Calculated properties

Task: estimate the r2SCAN-D4 on a saddle from the learned potential OrbMol-v2 result for NiCl<sub>2</sub> + SiHCl<sub>3</sub> → NiH(SiCl<sub>3</sub>)Cl<sub>2</sub> (gas phase, oxidative addition) (remark: not checked against measurements; DFT didn't confirm this saddle; a far lower saddle may exist).
Answer: transition-state electronic energy relative to the separated reactants (quintet path, step 1 of 2) 406.7 kJ/mol and transition-state electronic energy relative to the separated reactants (quintet path, step 2 of 2) 354.3 kJ/mol

Task: estimate the PBE0-D3(BJ) on a saddle from the learned potential OrbMol-v2 result for the gas-phase formation of TiH<sub>2</sub>F<sub>2</sub> and AlH<sub>2</sub>F from TiHF<sub>3</sub> and AlH<sub>3</sub> via ligand exchange (remark: not checked against measurements; DFT didn't confirm this saddle).
Answer: transition-state energy without ZPE or thermal corrections vs. the free reactants (singlet route, step 2 of 2) -100.1 kJ mol⁻¹